crystal & symmetry & case & functional & remark & result \\
\hline
InGa3N2As2 & Pm, #6 & neutral antisite As on the N sublattice (next to 3 Ga and 1 In), 32-atom simulation cell & r²SCAN & - & mean outward relaxation of the nearest neighbours around the defect 0.345 Å; maximum displacement of a host atom from its unrelaxed position 0.361 Å \\
Hg2InAlCl4 & Cm, #8 & neutral vacant Cl site (site 3 of 3), 32-atom simulation cell & r²SCAN & - & mean outward relaxation of the nearest neighbours around the defect -0.306 Å; maximum displacement of a host atom from its unrelaxed position 1.503 Å \\
S & P212121 & neutral S vacancy (site 2 of 4), 32-atom cell & r²SCAN+D3(BJ) & - & mean outward relaxation of the nearest neighbours around the defect -0.700 Å; maximum displacement of a host atom from its unrelaxed position 1.085 Å \\
AgSn4Sb5 & I4/mmm, #139 & neutral antisite Sn on the Ag sublattice, 50-atom simulation cell & r²SCAN & doubtful: the cells may differ in a second way, such as a distortion that only some of them made, so their differences needn't come from the stated change & mean outward relaxation of the nearest neighbours around the defect 0.016 Å; maximum displacement of a host atom from its unrelaxed position 0.475 Å \\
Mo4Al3 & I4/mmm, #139 & neutral vacant Mo site (next to 6 Al and 8 Mo), 35-atom simulation cell & r²SCAN & - & mean outward relaxation of the nearest neighbours around the defect -0.038 Å; maximum displacement of a host atom from its unrelaxed position 0.132 Å \\
La2Rh3Ge & R-3m, #166 & neutral vacant La site, 24-atom simulation cell & r²SCAN & - & mean outward relaxation of the nearest neighbours around the defect -0.077 Å; maximum displacement of a host atom from its unrelaxed position 0.545 Å \\
LaPt2ZnSi & P4/nmm, #129 & neutral vacant La site, 30-atom simulation cell & r²SCAN & - & mean outward relaxation of the nearest neighbours around the defect -0.036 Å; maximum displacement of a host atom from its unrelaxed position 0.143 Å \\
La3P2S & P-3m1, #164 & neutral antisite P on the S sublattice, 54-atom simulation cell & r²SCAN & - & mean outward relaxation of the nearest neighbours around the defect -0.032 Å; maximum displacement of a host atom from its unrelaxed position 0.032 Å \\
TaWMoP3 & Pmm2, #25 & neutral vacant P site (site 6 of 6), 48-atom simulation cell & r²SCAN & - & mean outward relaxation of the nearest neighbours around the defect 0.026 Å; maximum displacement of a host atom from its unrelaxed position 0.085 Å \\
In5Ga3P4As4 & Cm, #8 & neutral antisite Ga on the In sublattice (site 2 of 5), 32-atom simulation cell & r²SCAN & - & mean outward relaxation of the nearest neighbours around the defect -0.131 Å; maximum displacement of a host atom from its unrelaxed position 0.177 Å \\
Fe5Co3B4 & Cm & neutral B vacancy (next to 2 B, 1 Co and 7 Fe), 36-atom cell & r²SCAN & - & mean outward relaxation of the nearest neighbours around the defect -0.016 Å; maximum displacement of a host atom from its unrelaxed position 0.061 Å \\
orthorhombic thallous bromide & - & neutral vacant Tl site, 24-atom simulation cell & r²SCAN+rVV10 & doubtful: the result may have an error that comes from the set-up or the analysis & mean outward relaxation of the nearest neighbours around the defect -0.015 Å \\
NaICl2 & R-3m, #166 & neutral antisite I on the Na sublattice, 28-atom simulation cell & r²SCAN & - & mean outward relaxation of the nearest neighbours around the defect 0.500 Å; maximum displacement of a host atom from its unrelaxed position 0.879 Å \\
Rh3Co & P63/mmc, #194 & neutral vacant Co site, 24-atom simulation cell & r²SCAN & - & mean outward relaxation of the nearest neighbours around the defect -0.012 Å; maximum displacement of a host atom from its unrelaxed position 0.026 Å \\
SrCaCr2O8 & I-4m2, #119 & neutral vacant O site (site 1 of 2), 36-atom simulation cell & HSE & - & mean outward relaxation of the nearest neighbours around the defect 1.040 Å; maximum displacement of a host atom from its unrelaxed position 1.041 Å \\
SrCuMnSe3 & P21/m, #11 & neutral vacant Se site (next to 3 Mn), 24-atom simulation cell & r²SCAN & - & mean outward relaxation of the nearest neighbours around the defect 0.236 Å; maximum displacement of a host atom from its unrelaxed position 0.246 Å \\
In2GaAlAs4 & R3m, #160 & neutral antisite Al on the In sublattice (site 1 of 2), 32-atom simulation cell & r²SCAN & - & mean outward relaxation of the nearest neighbours around the defect -0.129 Å; maximum displacement of a host atom from its unrelaxed position 0.141 Å \\
ZnCd3Se4 & P-43m, #215 & neutral vacant Se site, 32-atom simulation cell & r²SCAN & - & mean outward relaxation of the nearest neighbours around the defect -0.294 Å; maximum displacement of a host atom from its unrelaxed position 0.651 Å \\
Ca5Mg & P-6m2, #187 & neutral antisite Mg on the Ca sublattice (site 2 of 3), 24-atom simulation cell & r²SCAN & - & mean outward relaxation of the nearest neighbours around the defect -0.173 Å; maximum displacement of a host atom from its unrelaxed position 1.096 Å \\
Sn3Ge7Si2 & P3m1, #156 & neutral vacant Ge site (site 2 of 7), 36-atom simulation cell & r²SCAN & - & mean outward relaxation of the nearest neighbours around the defect -0.320 Å; maximum displacement of a host atom from its unrelaxed position 0.573 Å \\
LiScTi2O6 & Pmc21 & neutral Li vacancy, 40-atom cell & HSE & - & mean outward relaxation of the nearest neighbours around the defect 0.084 Å; maximum displacement of a host atom from its unrelaxed position 0.214 Å \\
MoCrPt14 & P4/mmm & neutral Pt vacancy (site 2 of 5), 32-atom cell & r²SCAN & - & mean outward relaxation of the nearest neighbours around the defect -0.044 Å; maximum displacement of a host atom from its unrelaxed position 0.065 Å \\
Cs2NaScH6 & Fm-3m & neutral Na-on-Sc antisite, 40-atom cell & HSE & - & mean outward relaxation of the nearest neighbours around the defect 0.189 Å; maximum displacement of a host atom from its unrelaxed position 0.189 Å \\
BaYMn4P4 & P4/mmm & neutral Ba-on-Y antisite, 40-atom cell & r²SCAN & - & mean outward relaxation of the nearest neighbours around the defect 0.111 Å; maximum displacement of a host atom from its unrelaxed position 0.177 Å \\